Relaxed structures from a DFT study of a C vacancy near the interface of SiO2 on the polar faces of 4H-SiC (model 3)

They can include metastable forms and reference structures, such as a clean host or a free molecule. Learned potentials proposed many of the starting structures, and made any amorphous part.

A periodic cell (C90H8O62Si119), relaxed in r2SCAN:
279
Lattice="11.0972 0 0 -0.4268 11.089 0 -0.2774 0.1456 26.3739" pbc="T T T"
C 4.131 4.523 0.602
C 3.28 7.51 0.577
C 0.048 0.084 0.74
C 8.036 0.823 0.669
C 5.037 1.558 0.701
C 10.142 3.039 0.717
C 7.141 3.792 0.671
C 1.162 5.246 0.735
C 6.32 6.738 0.744
C 5.514 9.676 0.662
C 1.973 2.213 0.761
C 9.307 5.995 0.778
C 0.34 8.199 0.78
C 8.518 9.015 0.804
C 2.423 10.437 0.834
Si 3.731 2.785 1.249
Si 9.779 1.293 1.268
Si 6.741 2.063 1.317
Si 0.736 3.525 1.333
Si 8.86 4.268 1.306
Si 5.858 5.011 1.295
Si 2.872 5.765 1.257
Si 8.039 7.236 1.322
Si 5.02 7.971 1.283
Si 4.196 10.915 1.273
Si -0.095 6.481 1.358
Si 2.036 8.682 1.363
Si 10.238 9.476 1.393
Si 7.18 10.216 1.357
Si 1.634 0.571 1.617
C 9.737 1.304 3.195
C 6.727 2.063 3.216
C 3.744 2.798 3.187
C 0.756 3.523 3.229
C 8.866 4.26 3.199
C 5.873 5.02 3.186
C 2.893 5.752 3.168
C -0.085 6.48 3.243
C 8.031 7.254 3.205
C 5.018 7.975 3.178
C 7.171 10.198 3.229
C 4.176 10.92 3.188
C 2.046 8.687 3.251
C 10.188 9.457 3.269
C 1.627 0.571 3.407
Si 6.305 0.331 3.846
Si 8.446 2.537 3.836
Si 2.467 4.027 3.833
Si 7.598 5.512 3.806
Si 4.592 6.25 3.811
Si 6.733 8.464 3.828
Si 3.748 9.2 3.843
Si 3.357 1.079 3.887
Si 0.319 1.816 3.904
Si 5.454 3.32 3.861
Si 10.57 4.758 3.857
Si 1.624 6.962 3.867
Si 9.744 7.726 3.86
Si 0.779 9.911 3.937
Si 8.887 10.679 3.863
C 6.3 0.329 5.739
C 8.436 2.534 5.737
C 2.468 4.017 5.74
C 7.634 5.531 5.682
C 4.584 6.275 5.697
C 9.756 7.726 5.747
C 6.731 8.456 5.723
C 3.736 9.21 5.734
C 3.344 1.08 5.773
C 0.324 1.802 5.785
C 5.471 3.366 5.816
C 10.571 4.75 5.758
C 1.631 6.955 5.766
C 0.776 9.921 5.81
C 8.876 10.667 5.756
Si 8.051 7.243 6.333
Si 5.007 7.983 6.339
Si 1.62 0.571 6.404
Si 9.713 1.302 6.381
Si 6.722 2.058 6.368
Si 3.753 2.807 6.394
Si 0.758 3.526 6.388
Si 8.849 4.265 6.354
Si 5.946 5.201 6.405
Si 2.92 5.725 6.38
Si -0.08 6.473 6.382
Si 2.049 8.679 6.402
Si 10.159 9.438 6.404
Si 7.16 10.175 6.361
Si 4.172 10.916 6.379
C 6.69 1.977 8.243
C 8.75 4.26 8.24
C 8.063 7.231 8.211
C 4.996 7.953 8.222
C 7.155 10.136 8.248
C 1.593 0.535 8.299
C 9.7 1.279 8.259
C 3.695 2.714 8.267
C 0.731 3.507 8.279
C 2.984 5.669 8.276
C -0.071 6.451 8.274
C 2.037 8.647 8.292
C 10.15 9.419 8.296
C 4.149 10.865 8.262
Si 6.324 6.699 8.644
Si 10.981 0.05 8.93
Si 7.998 0.768 8.869
Si 4.975 1.49 8.882
Si 2.007 2.256 8.932
Si 10.089 3.006 8.879
Si 6.974 3.7 8.906
Si 1.216 5.211 8.916
Si 9.291 5.966 8.867
Si 3.322 7.409 8.914
Si 0.327 8.18 8.939
Si 8.449 8.92 8.907
Si 5.445 9.648 8.876
Si 2.447 10.376 8.917
Si 4.236 4.341 8.987
C 6.292 6.633 10.619
C 7.988 0.743 10.74
C 7.146 3.711 10.745
C 4.977 1.5 10.768
C 2.022 2.256 10.839
C 10.129 2.973 10.756
C 1.168 5.216 10.814
C 9.309 5.954 10.751
C 3.285 7.399 10.822
C 8.439 8.877 10.819
C 5.435 9.617 10.759
C 2.441 10.377 10.813
C 10.539 11.13 10.842
C 4.111 4.435 10.85
C 0.324 8.186 10.86
Si 6.704 1.981 11.306
Si 8.867 4.223 11.317
Si 5.852 4.946 11.308
Si 5.019 7.868 11.341
Si 1.589 0.528 11.448
Si 9.651 1.27 11.431
Si 0.724 3.491 11.417
Si 7.996 7.117 11.381
Si 7.142 10.109 11.385
Si 4.159 10.854 11.395
Si 3.735 2.732 11.504
Si 2.853 5.673 11.493
Si -0.099 6.454 11.457
Si 2.039 8.666 11.49
Si 10.133 9.41 11.511
C 6.701 1.97 13.114
C 8.895 4.236 13.141
C 5.847 4.971 13.127
C 5.026 7.848 13.23
C 1.593 0.562 13.332
C 0.696 3.496 13.3
C 8.005 7.085 13.321
C 7.128 10.087 13.26
C 4.179 10.854 13.278
C 9.6 1.278 13.356
C -0.077 6.465 13.377
C 2.07 8.694 13.429
C 3.778 2.75 13.475
C 2.85 5.657 13.452
C 10.141 9.436 13.475
Si 6.31 0.304 13.782
Si 0.226 1.771 13.849
Si 6.729 8.325 13.825
Si 3.349 0.992 13.932
Si 8.272 2.635 13.869
Si 5.635 3.282 13.9
Si 10.503 4.741 13.894
Si 7.524 5.249 13.88
Si 4.622 6.119 13.863
Si 3.85 9.127 13.949
Si 1.632 6.974 14.043
Si 9.69 7.657 13.993
Si 8.766 10.638 13.998
Si 2.374 3.89 14.057
Si 0.794 9.965 14.074
C 7.153 3.716 15.117
O 6.429 0.519 15.399
O 0.072 1.841 15.462
O 10.214 4.817 15.528
O 4.845 5.927 15.476
H 9.645 7.613 15.475
O 6.701 8.217 15.453
O 3.413 0.807 15.554
O 4.226 9.096 15.582
O 8.448 10.655 15.634
O 2.03 3.611 15.691
O 1.733 7.175 15.683
O 1 10.212 15.723
H 7.156 3.712 16.202
Si 0.992 2.619 16.533
Si 5.551 8.71 16.484
Si 7.101 11.074 16.458
Si 2.384 0.137 16.604
Si 10.507 4.861 17.116
Si 4.704 6.025 17.073
Si 1.852 6.736 17.237
O 1.684 1.415 17.345
O 6.299 9.912 17.278
O 7.9 1.173 17.468
O -0.022 3.398 17.524
O 0.592 5.834 17.535
O 3.169 5.856 17.489
O 5.214 7.507 17.509
O 5.502 4.836 17.797
O 2.724 10.511 17.82
O 9.315 5.48 18.03
O 1.825 7.841 18.418
Si 7.599 1.648 18.962
O 7.035 3.16 19.007
Si 5.726 4.087 19.209
Si 9.628 6.263 19.446
O 10.508 7.643 19.423
Si 2.583 10.523 19.433
O 4.468 3.162 19.64
O 6.529 0.663 19.696
Si 0.91 8.211 19.718
O 8.995 1.598 19.781
O 1.157 9.822 19.838
O 3.836 9.611 19.93
O 8.18 6.675 20.01
O 3.065 0.931 20.069
O 5.989 5.207 20.341
O 10.427 5.173 20.361
O 5.881 7.864 20.502
Si 3.848 2.169 20.773
Si 6.774 6.548 20.785
Si 4.783 8.924 21.045
O 1.36 7.619 21.169
Si 6.283 0.587 21.31
Si 9.051 1.696 21.388
O 5.028 1.529 21.684
O 2.925 3.039 21.769
O 9.392 3.201 21.823
Si 10.354 4.494 21.825
O 5.589 10.145 21.765
O 10.143 0.688 22.006
O 7.609 1.225 21.987
O 3.822 8.111 22.049
O 2.783 5.691 22.095
Si 2.469 7.27 22.299
O 0.689 4.123 22.45
O 7.11 6.393 22.366
Si 2.292 4.245 22.633
O 9.651 5.569 22.784
O 8.756 9.668 23.249
Si 8.261 6.019 23.428
Si 9.516 11.088 23.447
O 2.019 7.607 23.858
O -0.111 11.056 24.113
O 2.706 4.197 24.215
O 8.678 7.308 24.29
Si 8.07 8.771 24.411
O 9.042 0.858 24.468
O 7.766 4.949 24.505
O 6.463 8.649 24.512
O 5.281 4.144 24.605
O 7.16 2.461 24.654
O 4.082 6.42 24.75
O 3.971 9.129 24.673
O 5.969 11.135 24.658
Si 3.176 7.75 25.042
Si 3.92 4.838 25.106
Si 7.601 1.023 25.187
Si 6.763 3.903 25.194
Si 5.393 9.703 25.18
Si 0.839 0.423 25.562
O 1.391 1.993 25.71
O 8.554 9.47 25.779
O 1.756 10.57 25.783
H 4.766 1.698 25.976
H 9.905 3.204 25.993
H 0.829 5.38 26.01
H 6.059 6.877 26.022
H 9.072 6.154 26.063
H 0.062 8.353 26.056

A periodic cell (C90H8O62Si119, charge +3, net moment 1 μB), relaxed in r2SCAN:
279
Lattice="11.0972 0 0 -0.4268 11.089 0 -0.2774 0.1456 26.3739" pbc="T T T"
C 4.13 4.504 0.585
C 3.276 7.499 0.572
C 0.029 0.046 0.73
C 8.032 0.786 0.653
C 5.037 1.531 0.674
C 1.98 2.15 0.702
C 10.135 3.004 0.709
C 7.142 3.765 0.657
C 1.167 5.207 0.724
C 6.313 6.711 0.742
C 5.511 9.648 0.661
C 9.302 5.965 0.772
C 0.333 8.172 0.762
C 8.505 8.978 0.793
C 2.426 10.443 0.793
Si 3.736 2.767 1.21
Si 2.874 5.745 1.246
Si 9.752 1.261 1.259
Si 6.747 2.033 1.282
Si 0.71 3.501 1.329
Si 8.846 4.245 1.298
Si 5.856 4.984 1.273
Si -0.107 6.45 1.346
Si 8.028 7.203 1.318
Si 5.015 7.946 1.279
Si 7.173 10.184 1.347
Si 4.213 10.891 1.265
Si 2.017 8.646 1.358
Si 10.213 9.433 1.387
Si 1.58 0.531 1.623
C 3.722 2.76 3.146
C 9.73 1.273 3.185
C 6.729 2.021 3.184
C 0.752 3.491 3.211
C 8.86 4.235 3.201
C 5.863 4.98 3.178
C 2.888 5.732 3.167
C -0.092 6.459 3.232
C 8.019 7.215 3.215
C 5.012 7.94 3.188
C 2.04 8.676 3.239
C 7.167 10.161 3.225
C 4.17 10.889 3.182
C 10.177 9.423 3.265
C 1.612 0.542 3.401
Si 6.304 0.296 3.83
Si 8.44 2.506 3.819
Si 5.44 3.253 3.784
Si 2.461 4.002 3.811
Si 10.567 4.738 3.843
Si 7.582 5.476 3.802
Si 4.588 6.216 3.801
Si 6.726 8.434 3.83
Si 3.746 9.171 3.844
Si 3.347 1.046 3.867
Si 0.304 1.791 3.899
Si 1.612 6.945 3.854
Si 9.727 7.694 3.862
Si 0.761 9.882 3.938
Si 8.877 10.649 3.858
C 6.301 0.293 5.728
C 8.439 2.51 5.722
C 5.443 3.25 5.719
C 2.462 3.999 5.719
C 10.577 4.739 5.74
C 7.589 5.477 5.732
C 4.592 6.213 5.738
C 6.724 8.428 5.73
C 3.741 9.17 5.744
C 3.331 1.045 5.758
C 0.321 1.787 5.776
C 1.617 6.951 5.751
C 9.723 7.693 5.757
C 0.763 9.899 5.809
C 8.871 10.645 5.753
Si 5.881 4.976 6.218
Si 6.733 2.011 6.33
Si 8.877 4.233 6.337
Si 1.611 0.551 6.399
Si 9.716 1.279 6.375
Si 3.73 2.77 6.352
Si 0.756 3.51 6.376
Si 2.88 5.715 6.359
Si -0.092 6.465 6.379
Si 8.013 7.213 6.35
Si 5.021 7.946 6.355
Si 2.043 8.67 6.406
Si 10.145 9.415 6.407
Si 7.16 10.151 6.359
Si 4.173 10.892 6.373
C 6.706 2.025 8.213
C 3.74 2.771 8.236
C 8.867 4.261 8.219
C 8.017 7.196 8.236
C 5.003 7.92 8.246
C 7.154 10.142 8.249
C 1.606 0.553 8.291
C 9.715 1.28 8.251
C 0.759 3.516 8.267
C 2.893 5.73 8.253
C -0.087 6.477 8.27
C 2.037 8.673 8.293
C 10.145 9.417 8.296
C 4.16 10.888 8.255
Si 10.989 0.055 8.94
Si 8.019 0.777 8.872
Si 4.999 1.524 8.884
Si 2.02 2.272 8.933
Si 10.15 2.991 8.885
Si 7.226 3.686 8.854
Si 1.161 5.236 8.928
Si 9.31 5.984 8.893
Si 6.343 6.843 8.918
Si 3.297 7.446 8.94
Si 8.45 8.934 8.934
Si 5.447 9.672 8.896
Si 2.454 10.4 8.926
Si 4.004 4.445 8.952
Si 0.33 8.199 8.956
C 7.995 0.772 10.732
C 7.145 3.765 10.679
C 6.311 6.714 10.742
C 10.975 0.068 10.842
C 4.984 1.533 10.753
C 2.037 2.291 10.827
C 10.139 2.996 10.751
C 4.135 4.489 10.783
C 1.171 5.245 10.815
C 9.316 5.988 10.765
C 3.29 7.435 10.834
C 8.449 8.907 10.834
C 5.436 9.649 10.768
C 2.448 10.409 10.811
C 0.33 8.213 10.868
Si 6.707 2.011 11.294
Si 8.885 4.257 11.322
Si 5.865 4.987 11.319
Si 9.66 1.294 11.445
Si 0.731 3.518 11.431
Si 5.001 7.93 11.413
Si 7.147 10.139 11.405
Si 4.16 10.889 11.408
Si 1.597 0.558 11.457
Si 3.75 2.761 11.495
Si 2.853 5.719 11.504
Si -0.088 6.487 11.486
Si 8.036 7.164 11.46
Si 2.038 8.706 11.511
Si 10.146 9.442 11.536
C 6.708 2.008 13.092
C 8.893 4.261 13.13
C 5.847 4.994 13.119
C 1.599 0.596 13.328
C 0.699 3.525 13.297
C 5.023 7.886 13.269
C 7.133 10.117 13.267
C 4.185 10.891 13.279
C 9.604 1.306 13.358
C 2.859 5.682 13.439
C -0.069 6.493 13.394
C 8.019 7.116 13.369
C 2.075 8.731 13.431
C 3.784 2.788 13.45
C 10.148 9.467 13.485
Si 6.317 0.34 13.787
Si 3.352 1.028 13.936
Si 0.232 1.802 13.861
Si 8.276 2.66 13.87
Si 5.64 3.308 13.901
Si 10.502 4.765 13.905
Si 7.528 5.271 13.894
Si 4.626 6.146 13.883
Si 6.733 8.361 13.863
Si 9.711 7.692 14.036
Si 3.847 9.17 13.98
Si 8.771 10.667 14.017
Si 2.376 3.919 14.06
Si 1.646 7.009 14.054
Si 0.802 10.002 14.088
C 7.152 3.738 15.111
O 6.451 0.576 15.392
O 3.42 0.85 15.55
O 0.08 1.875 15.466
O 10.171 4.819 15.519
O 4.859 5.933 15.48
H 9.687 7.66 15.515
O 6.693 8.253 15.48
O 4.223 9.153 15.598
O 8.447 10.679 15.639
O 2.04 3.638 15.678
O 1.79 7.218 15.675
O 1.014 10.253 15.721
H 7.156 3.733 16.197
Si 1.003 2.653 16.543
Si 5.539 8.749 16.514
Si 7.104 11.114 16.472
Si 2.401 0.172 16.617
Si 10.489 4.889 17.112
Si 4.702 6.039 17.087
Si 1.861 6.758 17.236
O 1.701 1.452 17.347
O 6.287 9.961 17.284
O 7.914 1.215 17.465
O -0.009 3.44 17.521
O 0.567 5.891 17.459
O 3.163 5.851 17.475
O 5.188 7.533 17.512
O 5.514 4.86 17.802
O 2.733 10.53 17.82
O 9.303 5.499 18.029
O 1.835 7.847 18.423
Si 7.612 1.676 18.967
O 7.045 3.185 19.013
Si 5.728 4.1 19.215
O 10.509 7.646 19.42
Si 2.59 10.528 19.439
Si 9.621 6.272 19.452
O 4.471 3.167 19.627
O 6.551 0.677 19.694
Si 0.908 8.22 19.716
O 9.012 1.623 19.78
O 1.163 9.828 19.839
O 3.842 9.609 19.924
O 8.179 6.677 20.034
O 3.078 0.932 20.076
O 10.426 5.167 20.347
O 5.978 5.214 20.356
O 5.879 7.867 20.524
Si 3.864 2.174 20.765
Si 6.77 6.55 20.798
Si 4.783 8.935 21.05
O 1.356 7.615 21.166
Si 6.296 0.596 21.305
Si 9.065 1.7 21.384
O 5.052 1.55 21.68
O 2.94 3.041 21.768
Si 10.366 4.495 21.812
O 5.588 10.158 21.771
O 9.417 3.193 21.851
O 10.153 0.672 21.997
O 7.631 1.214 21.997
O 2.812 5.698 22.102
O 3.814 8.139 22.069
Si 2.471 7.274 22.28
O 0.702 4.139 22.445
O 7.105 6.386 22.386
Si 2.302 4.25 22.609
O 9.666 5.577 22.773
O 8.726 9.636 23.24
Si 8.274 6 23.416
Si 9.497 11.049 23.41
O 2.013 7.589 23.858
O -0.126 10.982 24.104
O 2.705 4.191 24.21
O 8.673 7.275 24.32
Si 8.057 8.733 24.401
O 9.063 0.821 24.477
O 7.804 4.915 24.502
O 6.449 8.612 24.528
O 5.293 4.134 24.598
O 7.161 2.431 24.655
O 3.945 9.134 24.692
O 5.967 11.108 24.658
O 4.103 6.417 24.762
Si 3.176 7.733 25.012
Si 3.927 4.828 25.071
Si 7.609 0.99 25.159
Si 6.778 3.884 25.162
Si 5.387 9.68 25.163
Si 0.776 0.379 25.539
O 1.407 1.946 25.712
O 8.546 9.437 25.778
O 1.781 10.633 25.795
H 4.77 1.658 25.949
H 9.883 3.181 25.984
H 0.837 5.345 25.998
H 6.055 6.859 26.02
H 0.047 8.32 26.037
H 9.052 6.13 26.056

A periodic cell (C90H8O62Si119, charge +4), relaxed in r2SCAN:
279
Lattice="11.0972 0 0 -0.4268 11.089 0 -0.2774 0.1456 26.3739" pbc="T T T"
C 8.032 0.786 0.649
C 4.13 4.506 0.582
C 3.279 7.501 0.568
C 0.032 0.044 0.724
C 5.036 1.533 0.669
C 1.981 2.144 0.692
C 10.137 3.003 0.704
C 7.141 3.765 0.653
C 1.169 5.209 0.718
C 6.313 6.711 0.737
C 5.512 9.649 0.657
C 9.303 5.964 0.767
C 0.335 8.171 0.757
C 8.507 8.976 0.781
C 2.43 10.442 0.784
Si 3.735 2.773 1.207
Si 2.874 5.749 1.245
Si 9.749 1.262 1.256
Si 6.746 2.035 1.277
Si 0.706 3.508 1.328
Si 8.842 4.246 1.293
Si 5.854 4.985 1.269
Si -0.11 6.453 1.344
Si 8.024 7.204 1.314
Si 5.013 7.949 1.276
Si 7.17 10.189 1.344
Si 4.211 10.895 1.264
Si 2.015 8.648 1.357
Si 10.212 9.436 1.385
Si 1.577 0.533 1.62
C 3.723 2.76 3.143
C 9.732 1.272 3.182
C 6.729 2.02 3.18
C 0.755 3.49 3.207
C 8.861 4.234 3.197
C 5.864 4.98 3.176
C 2.889 5.733 3.165
C -0.09 6.458 3.229
C 8.02 7.214 3.211
C 5.013 7.941 3.185
C 2.041 8.676 3.237
C 7.169 10.16 3.221
C 4.171 10.89 3.18
C 10.178 9.423 3.262
C 1.614 0.54 3.398
Si 6.304 0.296 3.827
Si 8.44 2.506 3.817
Si 5.441 3.253 3.781
Si 2.463 4.003 3.81
Si 10.566 4.739 3.842
Si 7.581 5.475 3.799
Si 4.589 6.217 3.799
Si 6.726 8.434 3.829
Si 3.747 9.171 3.842
Si 3.349 1.047 3.866
Si 0.304 1.792 3.897
Si 1.613 6.946 3.854
Si 9.726 7.694 3.861
Si 0.762 9.882 3.938
Si 8.876 10.649 3.858
C 6.302 0.291 5.726
C 8.44 2.51 5.72
C 5.443 3.249 5.716
C 2.463 3.999 5.718
C 10.578 4.739 5.738
C 7.59 5.476 5.73
C 4.593 6.213 5.737
C 1.618 6.951 5.75
C 6.725 8.427 5.729
C 3.742 9.17 5.743
C 3.332 1.045 5.757
C 0.323 1.786 5.775
C 9.724 7.693 5.756
C 0.763 9.899 5.809
C 8.872 10.645 5.752
Si 5.881 4.976 6.21
Si 6.734 2.01 6.329
Si 8.878 4.233 6.336
Si 8.014 7.212 6.349
Si 1.613 0.551 6.398
Si 9.717 1.279 6.374
Si 3.732 2.77 6.351
Si 0.758 3.511 6.375
Si 2.882 5.715 6.358
Si -0.09 6.465 6.378
Si 5.022 7.945 6.354
Si 2.045 8.669 6.405
Si 10.146 9.415 6.406
Si 7.161 10.15 6.358
Si 4.174 10.892 6.371
C 6.707 2.024 8.212
C 3.742 2.771 8.236
C 8.868 4.261 8.219
C 8.018 7.195 8.236
C 5.005 7.919 8.245
C 7.155 10.141 8.25
C 1.607 0.553 8.29
C 9.716 1.279 8.251
C 0.76 3.515 8.267
C 2.894 5.729 8.253
C -0.086 6.476 8.269
C 2.037 8.673 8.293
C 10.145 9.416 8.297
C 4.161 10.888 8.254
Si 10.99 0.055 8.938
Si 8.019 0.776 8.87
Si 5 1.524 8.882
Si 2.022 2.272 8.932
Si 10.151 2.991 8.883
Si 7.224 3.688 8.851
Si 1.163 5.236 8.927
Si 9.311 5.983 8.892
Si 6.343 6.841 8.917
Si 3.298 7.446 8.939
Si 8.451 8.933 8.933
Si 5.447 9.671 8.895
Si 2.455 10.4 8.924
Si 4.007 4.445 8.951
Si 0.331 8.198 8.955
C 7.995 0.771 10.732
C 7.145 3.765 10.679
C 6.311 6.714 10.743
C 10.976 0.067 10.842
C 4.985 1.534 10.753
C 2.038 2.291 10.828
C 10.14 2.995 10.752
C 4.136 4.489 10.784
C 1.171 5.245 10.815
C 9.317 5.988 10.766
C 3.289 7.436 10.834
C 8.449 8.906 10.835
C 5.436 9.649 10.768
C 2.448 10.409 10.811
C 0.331 8.213 10.868
Si 6.707 2.013 11.293
Si 8.883 4.258 11.321
Si 5.865 4.988 11.319
Si 9.659 1.294 11.445
Si 0.731 3.52 11.432
Si 5.001 7.93 11.414
Si 7.146 10.139 11.406
Si 4.16 10.89 11.409
Si 1.597 0.56 11.458
Si 3.751 2.763 11.495
Si 2.853 5.719 11.506
Si -0.088 6.486 11.488
Si 8.034 7.164 11.461
Si 2.038 8.707 11.512
Si 10.145 9.442 11.537
C 6.711 2.005 13.093
C 8.897 4.256 13.131
C 5.851 4.992 13.12
C 1.6 0.596 13.329
C 0.7 3.524 13.298
C 5.023 7.882 13.27
C 7.135 10.111 13.268
C 4.187 10.889 13.279
C 9.606 1.302 13.357
C 2.86 5.68 13.441
C -0.066 6.492 13.398
C 8.023 7.111 13.371
C 2.077 8.731 13.429
C 3.789 2.787 13.451
C 10.15 9.465 13.486
Si 6.316 0.34 13.795
Si 3.351 1.028 13.944
Si 0.229 1.805 13.87
Si 8.27 2.665 13.882
Si 5.641 3.31 13.91
Si 10.499 4.767 13.916
Si 7.525 5.272 13.904
Si 4.625 6.145 13.892
Si 6.729 8.36 13.872
Si 9.709 7.693 14.046
Si 3.846 9.171 13.988
Si 8.767 10.667 14.027
Si 2.375 3.922 14.069
Si 1.649 7.013 14.064
Si 0.801 10.004 14.097
C 7.152 3.741 15.118
O 6.455 0.576 15.395
O 0.077 1.88 15.471
O 10.157 4.811 15.523
O 4.862 5.925 15.484
H 9.683 7.659 15.525
O 6.691 8.247 15.485
O 3.421 0.847 15.553
O 4.227 9.157 15.6
O 8.446 10.676 15.644
O 2.04 3.637 15.68
O 1.805 7.231 15.677
O 1.014 10.255 15.725
H 7.154 3.736 16.204
Si 5.537 8.747 16.524
Si 7.104 11.114 16.484
Si 2.402 0.172 16.627
Si 1.002 2.654 16.554
Si 10.482 4.891 17.119
Si 4.698 6.033 17.096
Si 1.861 6.761 17.24
O 6.286 9.959 17.288
O 1.701 1.453 17.35
O 0.557 5.905 17.432
O 7.913 1.219 17.468
O -0.006 3.447 17.527
O 3.156 5.842 17.47
O 5.178 7.53 17.514
O 5.514 4.858 17.809
O 2.734 10.527 17.824
O 9.298 5.5 18.033
O 1.837 7.843 18.429
Si 7.611 1.677 18.973
O 7.044 3.185 19.016
Si 5.727 4.098 19.225
O 10.507 7.646 19.417
Si 2.588 10.528 19.446
Si 9.616 6.276 19.457
O 4.469 3.168 19.633
O 6.553 0.673 19.696
Si 0.904 8.221 19.719
O 9.013 1.625 19.781
O 1.159 9.828 19.838
O 3.839 9.609 19.929
O 8.175 6.682 20.035
O 3.076 0.933 20.077
O 10.422 5.168 20.348
O 5.98 5.213 20.364
O 5.872 7.866 20.519
Si 3.864 2.172 20.77
Si 6.766 6.554 20.799
Si 4.78 8.934 21.053
O 1.351 7.615 21.168
Si 6.297 0.592 21.307
Si 9.065 1.701 21.384
O 5.053 1.546 21.682
O 2.94 3.036 21.776
Si 10.362 4.494 21.811
O 5.587 10.154 21.776
O 9.41 3.194 21.854
O 10.158 0.676 21.995
O 7.634 1.207 22
O 2.809 5.696 22.102
O 3.813 8.136 22.073
Si 2.468 7.271 22.277
O 0.697 4.136 22.446
O 7.103 6.401 22.389
Si 2.297 4.248 22.607
O 9.664 5.576 22.776
O 8.726 9.635 23.235
Si 8.273 6.005 23.412
Si 9.5 11.047 23.401
O 2.011 7.584 23.859
O -0.122 10.974 24.098
O 2.696 4.195 24.213
O 8.676 7.276 24.324
Si 8.057 8.732 24.393
O 9.071 0.813 24.48
O 7.793 4.928 24.504
O 6.45 8.614 24.528
O 5.286 4.121 24.599
O 7.176 2.436 24.65
O 3.944 9.138 24.691
O 5.966 11.114 24.655
O 4.11 6.417 24.763
Si 3.178 7.732 25.003
Si 7.613 0.991 25.149
Si 3.924 4.828 25.062
Si 6.776 3.885 25.153
Si 5.386 9.684 25.154
Si 0.78 0.375 25.529
O 1.41 1.944 25.711
O 8.547 9.434 25.776
O 1.788 10.638 25.79
H 4.769 1.66 25.943
H 9.888 3.179 25.978
H 0.839 5.347 25.992
H 9.051 6.133 26.05
H 6.054 6.861 26.014
H 0.048 8.323 26.032
